First-principles data

compound; method; d_reactant(Ga-Si), leaving ligand [Å]; summed Wiberg-Mayer bond order to the departing ligand; reciprocal of the compliance constant of the bond that breaks [N/m]; QTAIM charge of the leaving ligand in the reactant [e]; electronic dissociation energy to unrelaxed fragments [kJ/mol]
gas-phase reaction GaH2(SiMe3) → GaH2 + SiMe3; PBE0-D3(BJ); 2.412; 0.94; 132; 0.01; 288